According to PBEsol on r2SCAN geometries, Al on N's site (2.0 Å into the amorphous SiO2 from the electrode's outer plane; nearest its centre are Al at 0.0 Å, O at 1.8 Å and O at 1.8 Å) in a stack of TiN(001)/a-SiO2/TiN(001) stack with 1.7 extra O atoms per nm² (remark: atoms' shifts narrowly missed their lab check; one small model of the interface; atoms move off their sites) has an initial-state contribution to the defect-induced O 1s binding-energy shift of an atom 3.6 Å from the defect's center of 0.28 eV, an initial-state contribution to the defect-induced N 1s binding-energy shift of an atom 3.8 Å from the defect's center of -0.03 eV, an initial-state contribution to the defect-induced O 1s binding-energy shift of an atom 3.8 Å from the defect's center of 0.32 eV and an initial-state contribution to the defect-induced Si 2p binding-energy shift of an atom 4.0 Å from the defect's center of 0.17 eV. At the PBEsol on HSE06 geometries level, an O vacancy with added 2 F (charge +2; 0.3 Å into the orthorhombic Hf0.5Zr0.5O2 from the interface; nearest its centre are F at 1.3 Å, Hf at 1.3 Å and O at 1.7 Å) in a stack of orthorhombic Hf0.5Zr0.5O2(100)/amorphous SiO2 stack (remark: atoms' shifts narrowly missed their lab check; one small model of the interface; the alloy is an ordered stand-in; the defect has rebonded away from its first site) shows an initial-state contribution to the defect-induced O 1s binding-energy shift of an atom 3.0 Å from the defect's center of 0.74 eV, an initial-state contribution to the defect-induced O 1s binding-energy shift of an atom 3.1 Å from the defect's center of 0.65 eV, an initial-state contribution to the defect-induced Si 2p binding-energy shift of an atom 3.1 Å from the defect's center of 0.45 eV, an initial-state contribution to the defect-induced Zr 3d binding-energy shift of an atom 3.4 Å from the defect's center of 0.50 eV, an initial-state contribution to the defect-induced O 1s binding-energy shift of an atom 3.4 Å from the defect's center of 0.65 eV and an initial-state contribution to the defect-induced O 1s binding-energy shift of an atom 3.7 Å from the defect's center of 0.64 eV. According to PBEsol on HSE06 geometries, a Si dangling bond (backed by two Si and one O) with added F (charge 0; 0.2 Å into the amorphous SiO2 from the Si/SiO2 interface at the channel's upper face; nearest its centre are F at 0.8 Å, Si at 0.8 Å and O at 2.0 Å) in a stack of film of HfO2 on nitrided-SiO2/Si(001) (remark: atoms' shifts narrowly missed their lab check; one small model of the interface) has a mean defect-induced chemical shift of the oxygen 1s binding energy (initial state, 2 atoms at 3.8 Å from the defect centre) of -0.01 eV, an initial-state contribution to the defect-induced Si 2p binding-energy shift of an atom 3.8 Å from the defect's center of 0.05 eV, a defect-induced chemical shift of the silicon 2p binding energy (initial state, one atom, lower-valued of 2 environments at 4.0 Å from the defect centre) of -0.03 eV, a change in Si 2p binding energy on introducing the defect (initial-state model, single atom, higher in value of 2 kinds of site 4.0 Å from the defect centre) of 0.05 eV, an initial-state contribution to the defect-induced Si 2p binding-energy shift of an atom 4.1 Å from the defect's center of -0.01 eV and an initial-state contribution to the defect-induced Si 2p binding-energy shift of an atom 4.2 Å from the defect's center of 0.02 eV. According to PBEsol on HSE06 geometries, a Ga vacancy with added 2 H (charge +2; spin moment 1 μB; 2.3 Å into the amorphous InGaZnO4 from the interface; nearest its centre are O at 1.7 Å, O at 2.0 Å and H at 2.3 Å) in a stack of a-HfO2-coated a-InGaZnO4 (remark: atoms' shifts narrowly missed their lab check; one small model of the interface; includes a wider rearrangement of the stack; atoms move off their sites) has an initial-state O 1s BE shift due to the defect for the atom with the 2nd highest of 3 distinct values 2.9 Å from its center of 0.61 eV, a defect-induced O 1s XPS binding energy shift in the initial-state approximation for the one atom of the highest-valued of 3 types located 2.9 Å from the center of the defect of 0.80 eV, an initial-state contribution to the defect-induced Zn 2p binding-energy shift of an atom 2.9 Å from the defect's center of 0.18 eV, an initial-state contribution to the defect-induced Zn 2p binding-energy shift of an atom 3.0 Å from the defect's center of 0.67 eV, an initial-state contribution to the defect-induced Ga 2p binding-energy shift of an atom 3.3 Å from the defect's center of 0.27 eV and an initial-state contribution to the defect-induced O 1s binding-energy shift of an atom 3.9 Å from the defect's center of 0.94 eV. At the PBEsol on HSE06 geometries level, an O vacancy with 2 N in place of 2 O beside it (charge +3; spin moment 1 μB; 0.8 Å into the amorphous Al2O3 from the interface; nearest its centre are N at 0.2 Å, N at 1.3 Å and Al at 1.9 Å) in a stack of a-Al2O3-coated a-InGaZn4O7 (remark: atoms' shifts narrowly missed their lab check; one small model of the interface; includes a wider rearrangement of the stack; atoms move off their sites) shows a defect-induced chemical shift of the oxygen 1s binding energy (initial state, one atom, lower-valued of 2 environments at 2.9 Å from the defect centre) of 0.55 eV, a change in O 1s binding energy on introducing the defect (initial-state model, single atom, higher in value of 2 kinds of site 2.9 Å from the defect centre) of 1.17 eV, a defect-induced chemical shift of the oxygen 1s binding energy (initial state, one atom, lower-valued of 2 environments at 3.0 Å from the defect centre) of 0.54 eV, a change in O 1s binding energy on introducing the defect (initial-state model, single atom, higher in value of 2 kinds of site 3.0 Å from the defect centre) of 1.52 eV, an initial-state contribution to the defect-induced O 1s binding-energy shift of an atom 3.1 Å from the defect's center of 1.19 eV and an initial-state contribution to the defect-induced Zn 2p binding-energy shift of an atom 3.2 Å from the defect's center of 1.17 eV. According to PBEsol on r2SCAN geometries, an O vacancy (2.1 Å into the orthorhombic Hf0.5Zr0.5O2 from the electrode's outer plane that the polarization points towards; nearest its centre are O at 1.8 Å, Zr at 2.2 Å and Zr at 2.3 Å) in a stack of metal–insulator–metal stack of o-Hf0.5Zr0.5O2 and two W(001) contacts, enriched in oxygen by 6.0 atoms per nm² (remark: atoms' shifts narrowly missed their lab check; one small model of the interface; the stack has a lower, rebuilt form) has a change in O 1s binding energy on introducing the defect (initial-state model, single atom, higher in value of 2 kinds of site 2.6 Å from the defect centre) of 0.18 eV, an initial-state contribution to the defect-induced O 1s binding-energy shift of an atom 2.7 Å from the defect's center of 0.04 eV, an initial-state contribution to the defect-induced O 1s binding-energy shift of an atom 2.8 Å from the defect's center of 0.25 eV, an initial-state contribution to the defect-induced O 1s binding-energy shift of an atom 3.0 Å from the defect's center of 0.00 eV, an initial-state contribution to the defect-induced W 4f binding-energy shift of an atom 3.2 Å from the defect's center of -0.19 eV and an initial-state contribution to the defect-induced O 1s binding-energy shift of an atom 3.2 Å from the defect's center of 0.09 eV. At the PBEsol on HSE06 geometries level, an O vacancy (charge +2; 1.7 Å into the amorphous Al2O3 from the interface; nearest its centre are O at 1.7 Å, Al at 1.8 Å and Al at 2.0 Å) in a stack of Al2O3/cation-terminated In0.5Ga0.5As(001) (remark: atoms' shifts narrowly missed their lab check; one small model of the interface; the alloy is an ordered stand-in) shows an initial-state contribution to the defect-induced O 1s binding-energy shift of an atom 1.7 Å from the defect's center of 2.31 eV, an initial-state contribution to the defect-induced Al 2p binding-energy shift of an atom 1.8 Å from the defect's center of 1.26 eV, an initial-state contribution to the defect-induced Al 2p binding-energy shift of an atom 2.0 Å from the defect's center of 1.27 eV, an initial-state contribution to the defect-induced O 1s binding-energy shift of an atom 2.2 Å from the defect's center of 1.77 eV, a defect-induced chemical shift of the oxygen 1s binding energy (initial state, one atom, lower-valued of 2 environments at 2.3 Å from the defect centre) of -0.55 eV and a change in O 1s binding energy on introducing the defect (initial-state model, single atom, higher in value of 2 kinds of site 2.3 Å from the defect centre) of 0.56 eV. At the PBEsol on HSE06 geometries level, an O vacancy with added Cl (charge +1; 2.1 Å into the amorphous Al2O3 from the interface; nearest its centre are Cl at 0.0 Å, Al at 2.2 Å and Al at 2.4 Å) in a stack of amorphous Al2O3 on cubic bixbyite In2O3(001) (remark: atoms' shifts narrowly missed their lab check; one small model of the interface; includes a wider rearrangement of the stack) shows an initial-state contribution to the defect-induced O 1s binding-energy shift of an atom 3.0 Å from the defect's center of 0.37 eV, an initial-state O 1s binding-energy shift caused by the defect (one atom 3.2 Å from the defect's centre, the 4th highest in value of 4 sorts there) of 0.16 eV, an initial-state O 1s BE shift due to the defect for the atom with the 3rd highest of 4 distinct values 3.2 Å from its center of 0.29 eV, an initial-state O 1s BE shift due to the defect for the atom with the 2nd highest of 4 distinct values 3.2 Å from its center of 0.36 eV, a defect-induced O 1s XPS binding energy shift in the initial-state approximation for the one atom of the highest-valued of 4 types located 3.2 Å from the center of the defect of 0.47 eV and an initial-state contribution to the defect-induced Al 2p binding-energy shift of an atom 3.2 Å from the defect's center of 0.40 eV. At the PBEsol on r2SCAN geometries level, Al on Zr's site (2.8 Å into the orthorhombic Hf0.5Zr0.5O2 from the electrode's outer plane that the polarization points towards; nearest its centre are Al at 0.0 Å, O at 1.8 Å and O at 1.9 Å) in a stack of orthorhombic Hf0.5Zr0.5O2 between TiN(111) electrodes (remark: atoms' shifts narrowly missed their lab check; one small model of the interface; the stack's own moments are left out) shows an initial-state contribution to the defect-induced O 1s binding-energy shift of an atom 3.0 Å from the defect's center of -0.05 eV, an initial-state contribution to the defect-induced Hf 4f binding-energy shift of an atom 3.1 Å from the defect's center of -0.10 eV, an initial-state contribution to the defect-induced O 1s binding-energy shift of an atom 3.2 Å from the defect's center of -0.32 eV, an initial-state contribution to the defect-induced Hf 4f binding-energy shift of an atom 3.2 Å from the defect's center of 0.03 eV, an initial-state contribution to the defect-induced Ti 2p binding-energy shift of an atom 3.5 Å from the defect's center of 0.19 eV and a defect-induced chemical shift of the hafnium 4f binding energy (initial state, one atom, lower-valued of 2 environments at 3.5 Å from the defect centre) of -0.21 eV. At the PBEsol on HSE06 geometries level, an O dangling bond (backed by one Si) with added OH (charge 0; 3.0 Å into the amorphous SiO2 from the interface; nearest its centre are O at 0.5 Å, H at 0.9 Å and O at 1.1 Å) in a stack of SiO2 on Si(001) (remark: atoms' shifts narrowly missed their lab check; one small model of the interface) shows an initial-state contribution to the defect-induced O 1s binding-energy shift of an atom 3.7 Å from the defect's center of 0.02 eV, an initial-state contribution to the defect-induced O 1s binding-energy shift of an atom 4.1 Å from the defect's center of -0.07 eV, an initial-state contribution to the defect-induced Si 2p binding-energy shift of an atom 4.4 Å from the defect's center of 0.06 eV, an initial-state contribution to the defect-induced O 1s binding-energy shift of an atom 4.4 Å from the defect's center of 0.03 eV, an initial-state contribution to the defect-induced O 1s binding-energy shift of an atom 4.5 Å from the defect's center of 0.04 eV and an initial-state contribution to the defect-induced Si 2p binding-energy shift of an atom 4.6 Å from the defect's center of 0.05 eV. According to PBEsol on HSE06 geometries, interstitial H (charge +1; 4.8 Å into the amorphous SiO2 from the interface; nearest its centre are H at 0.0 Å, O at 1.0 Å and O at 1.4 Å) in a stack of SiO2 on Si0.75Ge0.25(001) strained to Si (remark: atoms' shifts narrowly missed their lab check; one small model of the interface; the alloy is an ordered stand-in) has an initial-state contribution to the defect-induced O 1s binding-energy shift of an atom 1.0 Å from the defect's center of 2.95 eV, an initial-state contribution to the defect-induced O 1s binding-energy shift of an atom 1.4 Å from the defect's center of 1.86 eV, an initial-state contribution to the defect-induced Si 2p binding-energy shift of an atom 2.3 Å from the defect's center of 1.45 eV, an initial-state contribution to the defect-induced O 1s binding-energy shift of an atom 2.4 Å from the defect's center of 1.29 eV, a defect-induced chemical shift of the silicon 2p binding energy (initial state, one atom, lower-valued of 2 environments at 2.4 Å from the defect centre) of 1.24 eV and a change in Si 2p binding energy on introducing the defect (initial-state model, single atom, higher in value of 2 kinds of site 2.4 Å from the defect centre) of 1.37 eV. According to PBEsol on HSE06 geometries, an N vacancy with added F (charge 0; 0.2 Å into the GaN from the interface at the Ga face (0001) of GaN; nearest its centre are F at 0.0 Å, Ga at 1.9 Å and Ga at 1.9 Å) in a stack of SiO2 on the polar faces of GaN (remark: atoms' shifts narrowly missed their lab check; one small model of the interface) has a defect-induced chemical shift of the oxygen 1s binding energy (initial state, one atom, lower-valued of 2 environments at 3.7 Å from the defect centre) of -1.14 eV, a change in O 1s binding energy on introducing the defect (initial-state model, single atom, higher in value of 2 kinds of site 3.7 Å from the defect centre) of 0.08 eV and an initial-state contribution to the defect-induced N 1s binding-energy shift of an atom 3.9 Å from the defect's center of 0.29 eV. At the PBEsol on HSE06 geometries level, an O vacancy with added NH (charge +5; spin moment 1 μB; 1.3 Å into the amorphous In2O3 from the interface; nearest its centre are O at 0.9 Å, H at 1.4 Å and N at 1.4 Å) in a stack of a-HfO2-coated a-In2O3 (remark: atoms' shifts narrowly missed their lab check; one small model of the interface; includes a wider rearrangement of the stack; atoms move off their sites; the passivant doesn't stay bonded at the defect) shows an initial-state contribution to the defect-induced O 1s binding-energy shift of an atom 0.9 Å from the defect's center of 3.35 eV, an initial-state contribution to the defect-induced O 1s binding-energy shift of an atom 1.7 Å from the defect's center of 3.41 eV, an initial-state contribution to the defect-induced O 1s binding-energy shift of an atom 2.3 Å from the defect's center of 1.44 eV, an initial-state contribution to the defect-induced O 1s binding-energy shift of an atom 2.6 Å from the defect's center of 0.70 eV, an initial-state contribution to the defect-induced In 3d binding-energy shift of an atom 2.8 Å from the defect's center of 1.06 eV and an initial-state contribution to the defect-induced In 3d binding-energy shift of an atom 2.9 Å from the defect's center of 1.01 eV. According to PBEsol on HSE06 geometries, an N dangling bond (backed by two Al and one Ga) (charge 0; spin moment 1 μB; 1.0 Å into the Al0.25Ga0.75N from the interface at the N face (000-1) of Al0.25Ga0.75N; nearest its centre are N at 0.0 Å, Al at 1.9 Å and Al at 1.9 Å) in a stack of slab of Al0.25Ga0.75N with SiO2-covered polar faces (remark: atoms' shifts narrowly missed their lab check; one small model of the interface) has an initial-state contribution to the defect-induced O 1s binding-energy shift of an atom 3.0 Å from the defect's center of 0.01 eV, an initial-state contribution to the defect-induced N 1s binding-energy shift of an atom 3.1 Å from the defect's center of -0.06 eV, a mean defect-induced chemical shift of the nitrogen 1s binding energy (initial state, 3 atoms at 3.2 Å from the defect centre) of -0.07 eV, a mean defect-induced chemical shift of the nitrogen 1s binding energy (initial state, 2 atoms at 3.3 Å from the defect centre) of -0.01 eV and an initial-state contribution to the defect-induced O 1s binding-energy shift of an atom 3.5 Å from the defect's center of -0.07 eV. According to PBEsol on HSE06+D3(BJ) geometries, an O vacancy (charge +2; 4.2 Å into the amorphous HfO2 from the interface; nearest its centre are O at 1.1 Å, O at 1.9 Å and Hf at 2.0 Å) in a stack of amorphous HfO2/monolayer WSe2 stack (remark: atoms' shifts narrowly missed their lab check; one small model of the interface; atoms move off their sites) has an initial-state contribution to the defect-induced O 1s binding-energy shift of an atom 1.1 Å from the defect's center of 1.30 eV, an initial-state contribution to the defect-induced O 1s binding-energy shift of an atom 1.9 Å from the defect's center of 0.76 eV, an initial-state contribution to the defect-induced Hf 4f binding-energy shift of an atom 2.0 Å from the defect's center of 0.61 eV, an initial-state contribution to the defect-induced O 1s binding-energy shift of an atom 2.1 Å from the defect's center of 0.60 eV, an initial-state contribution to the defect-induced Hf 4f binding-energy shift of an atom 2.2 Å from the defect's center of 0.58 eV and an initial-state contribution to the defect-induced Hf 4f binding-energy shift of an atom 2.3 Å from the defect's center of -0.18 eV. According to PBEsol on HSE06 geometries, an O vacancy (charge 0; 3.1 Å into the amorphous SiO2 from the interface; nearest its centre are Si at 1.1 Å, Si at 1.5 Å and O at 1.8 Å) in a stack of SiO2/4H-SiC(11-20) stack (remark: atoms' shifts narrowly missed their lab check; one small model of the interface) has an initial-state contribution to the defect-induced O 1s binding-energy shift of an atom 3.8 Å from the defect's center of -0.11 eV and a mean defect-induced chemical shift of the silicon 2p binding energy (initial state, 2 atoms at 3.9 Å from the defect centre) of 0.04 eV. According to PBEsol on HSE06 geometries, interstitial O (charge 0; 0.4 Å into the amorphous SiO2 from the interface; nearest its centre are O at 0.0 Å, Si at 1.6 Å and Al at 1.7 Å) in a stack of a-Al2O3-coated a-SiO2 (remark: atoms' shifts narrowly missed their lab check; one small model of the interface; includes a wider rearrangement of the stack; atoms move off their sites; a lower structure may be missing) has an initial-state contribution to the defect-induced O 1s binding-energy shift of an atom 3.2 Å from the defect's center of 0.07 eV, an initial-state contribution to the defect-induced O 1s binding-energy shift of an atom 3.3 Å from the defect's center of -0.23 eV, an initial-state contribution to the defect-induced Si 2p binding-energy shift of an atom 3.5 Å from the defect's center of -0.15 eV and an initial-state contribution to the defect-induced O 1s binding-energy shift of an atom 3.5 Å from the defect's center of 3.35 eV. According to PBEsol on HSE06 geometries, an O vacancy with added H (charge +3; 5.1 Å into the amorphous HfO2 from the interface; nearest its centre are H at 0.0 Å, O at 1.0 Å and O at 2.3 Å) in a stack of a-HfO2-coated a-InGaZn4O7 (remark: atoms' shifts narrowly missed their lab check; one small model of the interface; includes a wider rearrangement of the stack; atoms move off their sites; the passivant doesn't stay bonded at the defect; the defect has rebonded away from its first site) has an initial-state contribution to the defect-induced O 1s binding-energy shift of an atom 1.0 Å from the defect's center of 1.45 eV, an initial-state contribution to the defect-induced O 1s binding-energy shift of an atom 2.3 Å from the defect's center of 0.42 eV, an initial-state contribution to the defect-induced O 1s binding-energy shift of an atom 2.4 Å from the defect's center of 0.48 eV, an initial-state contribution to the defect-induced O 1s binding-energy shift of an atom 2.5 Å from the defect's center of 0.41 eV, an initial-state contribution to the defect-induced Hf 4f binding-energy shift of an atom 2.6 Å from the defect's center of 0.30 eV and an initial-state contribution to the defect-induced Hf 4f binding-energy shift of an atom 2.7 Å from the defect's center of 0.48 eV. At the PBEsol on HSE06 geometries level, an O vacancy (charge 0; 0.1 Å into the amorphous HfO2 from the interface; nearest its centre are Zn at 1.5 Å, Hf at 2.0 Å and O at 2.1 Å) in a stack of a-HfO2-coated a-In3GaZn2O8 (remark: atoms' shifts narrowly missed their lab check; one small model of the interface) shows an initial-state contribution to the defect-induced O 1s binding-energy shift of an atom 2.8 Å from the defect's center of 0.00 eV, an initial-state contribution to the defect-induced O 1s binding-energy shift of an atom 3.0 Å from the defect's center of -0.01 eV, a mean defect-induced chemical shift of the oxygen 1s binding energy (initial state, 2 atoms at 3.1 Å from the defect centre) of 0.14 eV, a defect-induced chemical shift of the oxygen 1s binding energy (initial state, one atom, lower-valued of 2 environments at 3.2 Å from the defect centre) of -0.24 eV, a change in O 1s binding energy on introducing the defect (initial-state model, single atom, higher in value of 2 kinds of site 3.2 Å from the defect centre) of 0.10 eV and an initial-state contribution to the defect-induced O 1s binding-energy shift of an atom 3.3 Å from the defect's center of 0.09 eV. According to PBEsol on HSE06 geometries, an O vacancy (charge 0; 2.7 Å into the amorphous Al2O3 from the interface at the Ga face (0001) of Al0.25Ga0.75N; nearest its centre are Al at 1.5 Å, Al at 1.7 Å and Al at 1.9 Å) in a stack of Al2O3/Al0.25Ga0.75N(0001) (remark: atoms' shifts narrowly missed their lab check; one small model of the interface; the glass has partly ordered; atoms move off their sites) has an initial-state contribution to the defect-induced O 1s binding-energy shift of an atom 3.2 Å from the defect's center of -0.08 eV, an initial-state Al 2p BE shift due to the defect for the atom with the 3rd highest of 3 distinct values 3.3 Å from its center of 0.09 eV, an initial-state Al 2p BE shift due to the defect for the atom with the 2nd highest of 3 distinct values 3.3 Å from its center of 0.24 eV, a defect-induced Al 2p XPS binding energy shift in the initial-state approximation for the one atom of the highest-valued of 3 types located 3.3 Å from the center of the defect of 0.68 eV and an initial-state contribution to the defect-induced O 1s binding-energy shift of an atom 3.4 Å from the defect's center of -0.51 eV. According to PBEsol on HSE06 geometries, an N vacancy with added F (charge 0; 0.4 Å into the GaN from the interface at the Ga face (0001) of GaN; nearest its centre are F at 0.0 Å, Ga at 1.9 Å and Ga at 2.0 Å) in a stack of Al2O3/GaN(0001) (remark: atoms' shifts narrowly missed their lab check; one small model of the interface; the glass has partly ordered) has an initial-state contribution to the defect-induced O 1s binding-energy shift of an atom 2.8 Å from the defect's center of -0.14 eV, an initial-state contribution to the defect-induced N 1s binding-energy shift of an atom 2.9 Å from the defect's center of 0.18 eV, an initial-state contribution to the defect-induced N 1s binding-energy shift of an atom 3.0 Å from the defect's center of 0.19 eV, an initial-state contribution to the defect-induced Ga 2p binding-energy shift of an atom 3.1 Å from the defect's center of -0.03 eV, an initial-state contribution to the defect-induced Ga 2p binding-energy shift of an atom 3.2 Å from the defect's center of 0.13 eV and an initial-state contribution to the defect-induced O 1s binding-energy shift of an atom 3.3 Å from the defect's center of 0.09 eV. At the PBEsol on HSE06 geometries level, interstitial O (charge 0; 6.2 Å into the amorphous InGaZnO4 from the interface; nearest its centre are O at 0.0 Å, Zn at 1.9 Å and Zn at 2.0 Å) in a stack of a-SiO2-coated a-InGaZnO4 (remark: atoms' shifts narrowly missed their lab check; one small model of the interface; includes a wider rearrangement of the stack; atoms move off their sites) shows an initial-state contribution to the defect-induced O 1s binding-energy shift of an atom 3.0 Å from the defect's center of -0.08 eV, an initial-state O 1s BE shift due to the defect for the atom with the 3rd highest of 3 distinct values 3.1 Å from its center of -0.47 eV, an O 1s initial-state CLS induced by the defect, mean over 2 atoms at a distance of 3.1 Å from the defect centre, 2nd highest in value among 3 atom classes at that distance of -0.06 eV, a defect-induced O 1s XPS binding energy shift in the initial-state approximation for the one atom of the highest-valued of 3 types located 3.1 Å from the center of the defect of 1.70 eV, a defect-induced O 1s core-level binding energy shift (initial-state approximation, mean of 2 atoms at 3.2 Å from the defect centre, lower-valued of 2 groups there) of -0.07 eV and a change in O 1s binding energy on introducing the defect (initial-state model, single atom, higher in value of 2 kinds of site 3.2 Å from the defect centre) of 0.03 eV. According to PBEsol on HSE06 geometries, an O dangling bond (backed by one Ge) (charge -1; 5.1 Å into the amorphous GeO2 from the interface; nearest its centre are O at 0.0 Å, Ge at 1.7 Å and O at 2.9 Å) in a stack of GeO2-on-germanium system with (001) substrate orientation (remark: atoms' shifts narrowly missed their lab check; one small model of the interface) has an initial-state contribution to the defect-induced O 1s binding-energy shift of an atom 3.9 Å from the defect's center of -0.39 eV.